First-principles data

According to GGA-PBEsol, tetragonal HfO2 in P42/nmc with Gd at 6.25% and Ce at 3.12% of the cation sites and O vacancies at 1.56% of the O sites for charge neutrality (zero external stress, random alloy modelled by one Hf29Gd2CeO63 SQS) (remark: the same calculation in r2SCAN+rVV10 missed its lab check; the tetragonal cell is distorted, and is tetragonal only on average; the cell is held, and may deform if free; linear only in small fields) has a ⟨ε^S⟩, static relative permittivity of 37.6, a lowest eigenvalue of the clamped static dielectric tensor of 23.4, an intermediate principal static dielectric constant (strain-clamped) of 39.0 and a maximum principal value of the clamped static dielectric tensor (constant strain) of 50.2.
According to r2SCAN ΔSCF on r2SCAN+rVV10 geometries, a surface Co atom (bonded to 9 Co, and to O of the adsorbate; 0.1 Å above the adsorbate-free surface's top heavy atom; one of 4 alike) beside reacted H2O2 (split into 2 × OH (on Co)) on pristine Co(0001) (adsorbed at an areal density of 1.19/nm²) (remark: other products may be lower; about the mean of a spin-split line) has a Co 2p3/2 binding energy shift relative to the substrate peak of -0.09 eV, a Co 2p3/2 CLS in the initial-state approximation, relative to the substrate peak of -0.14 eV and a final-state term of ΔEB(Co 2p3/2) relative to the substrate peak of 0.05 eV.